Computed values

Within r²SCAN, the (100) face of Ag₂BeSiO₄ (space group I4̄, No. 82) is found to have a γ_surf of 0.9 J/m².
Within r²SCAN, W₆Co₅Al₂ (space group C2/m, No. 12) (remark: the magnetic order is undecided) is found to have a net spin moment of 0.1 Bohr magnetons per atom.
Within r²SCAN, ZrPdSi (space group Pnma, No. 62) is found to have an atomic volume of 16 Å^3/atom.
Co₃Mo₈N₁₂ (space group P3̄1m, No. 162) (double counting: fixed, bands: r2scan, kelvin: 600) was studied in r2SCAN+DMFT at 600 K with a fixed double counting, where its spectral weight on magnetic ions normalised to the total at the poorer edge of the DMFT energy gap, assigned 0 if there is no gap or a broad band sets it equals 0.00 %.
Within r²SCAN, Zr₃Cu₅ (space group P1̄, No. 2) is found to have an atomic volume of 16 Å^3/atom.
Cu₃PdO₃ (space group P4₁22, No. 91) was studied in r2SCAN+U+rVV10, where its bulk modulus B0 equals 146 GPa.
Mn₂Cu₃Al (space group R3̄m, No. 166) was studied in r²SCAN, where its bulk modulus B0 equals 121 GPa.
Hf3Te5 (space group P-3) was studied in r2SCAN+rVV10, where its net spin moment equals 0.0 Bohr magnetons per atom.
The (100) face of Th₄AuAs₃ (space group Pm3̄m, No. 221) was studied in r2SCAN+rVV10, where its γ_surf equals 1.1 J/m².
ThFeC (space group P4₂/mmc, No. 131) (double counting: fixed, bands: r2scan, kelvin: 600) was studied in r2SCAN+DMFT at 600 K with a fixed double counting, paramagnetic, where its Eg (DMFT, paramagnetic) equals 0.0 eV, its maximum single-axis long-lived local moment of the paramagnetic phase from DMFT equals 0.69 Bohr magnetons and its max. local √⟨m_z²⟩ (DMFT) equals 1.84 Bohr magnetons.
Within r²SCAN, PrScSiO₅ (space group P1̄, No. 2) (remark: 4f moments left out) is found to have a net spin moment of 0.0 Bohr magnetons per atom.
Within r²SCAN, LaCu₅Si (space group P2₁/m, No. 11) is found to have an atomic volume of 16 Å^3/atom.
Within r²SCAN, Ir₂O₃F (space group P2₁, No. 4) is found to have a site magnetic moment (max.) of 0.16 Bohr magnetons, a saturation magnetisation μ_0M_s of 0.11 T, a magnitude of the spin polarisation P at the Fermi energy of 38 % and an energetic preference for ferromagnetism over the lowest-lying alternative ordering of 4 meV per magnetic atom.
TaCO₄ (space group R3̄, No. 148) was studied in r2SCAN+rVV10, where its D_calc equals 4.80 g cm⁻³, its formation energy ΔEcp relative to the most competing phases equals 60 meV per atom and its atomisation energy per atom equals 6.86 eV per atom.
VRu₂Ir (space group Cmcm, No. 63) was studied in r²SCAN, where its atomic volume equals 14 Å^3/atom.
Sc2MnAlBi (space group Cmcm) was studied in r2SCAN+rVV10, where its net spin moment equals 0.0 Bohr magnetons per atom.
Within r2SCAN+rVV10, Bi₂SnO₄ (space group P1, No. 1) is found to have an atomic volume of 17 Å^3/atom.
Hf₃BC₂ (space group Cmcm, No. 63) was studied in r²SCAN, where its elastic shear modulus equals 169 GPa and its Young's modulus (Y) equals 406 GPa.
Within r²SCAN, Sr2TeO5 (space group C2/c) is found to have an atomic volume of 15 Å^3/atom.
Ba₂Al₂Se₅ (space group Aea2, No. 41) was studied in r²SCAN, where its net spin moment equals 0.0 Bohr magnetons per atom.
VCuSi (space group P2₁/c, No. 14) was studied in r²SCAN (remark: the magnetic order is undecided), where its site magnetic moment (max.) equals 0.29 Bohr magnetons, its saturation magnetisation μ_0M_s equals 0.04 T, its magnitude of the spin polarisation P at the Fermi energy equals 8 % and its energetic preference for ferromagnetism over the lowest-lying alternative ordering equals 0.0 meV per magnetic atom.
Within r²SCAN, Co₄Rh₇Zn₂Ga₆Ge (space group P4/mmm, No. 123) is found to have a D_calc of 10.04 g cm⁻³, a formation energy ΔEcp relative to the most competing phases of 66 meV per atom, an atomisation energy per atom of 4.51 eV per atom and a density of states at the Fermi level of 0.40 per eV per atom.
Within r²SCAN, YFe₁₀Ge₂ (space group I4/mmm, No. 139) is found to have a net spin moment of 2.0 Bohr magnetons per atom.
Ge2MoN4 (space group P63/mmc) was studied in r²SCAN, where its D_calc equals 6.14 g cm⁻³, its formation energy ΔEcp relative to the most competing phases equals -40 meV per atom and its atomisation energy per atom equals 4.99 eV per atom.
Within r²SCAN, CoPb (space group P6/mmm, No. 191) is found to have a net spin moment of 0.0 Bohr magnetons per atom.
Within HSE06, Cs₂KOsO₆ (space group P4̄2₁m, No. 113) is found to have a calculated direct gap Eg^dir of 2.76 eV.
CsSrBSe₃ (space group P2₁3, No. 198) (non-spin-polarized) was studied in r2SCAN+rVV10, where its atomic volume equals 37 Å^3/atom.
Within r²SCAN, MgFeAg₂ (space group P4/nmm, No. 129) (remark: the magnetic order is undecided) is found to have a site magnetic moment (max.) of 3.06 Bohr magnetons, a saturation magnetisation μ_0M_s of 0.51 T, a magnitude of the spin polarisation P at the Fermi energy of 30 % and an energetic preference for ferromagnetism over the lowest-lying alternative ordering of 1 meV per magnetic atom.
Within r²SCAN, Ba₃Sb₂P₄ (space group P2₁/c, No. 14) is found to have a formation energy of -0.9 eV per atom.
CrTe (space group P4/nmm) was studied in r2SCAN+rVV10, where its formation energy equals -0.2 eV per atom.
Within r²SCAN, MoTc2 (space group I4/mmm) (no spin) is found to have an atomic volume of 15 Å^3/atom.
Zn₃Fe₂GeS₈ (space group P4̄2₁c, No. 114) was studied in r²SCAN, where its formation energy equals -0.7 eV per atom.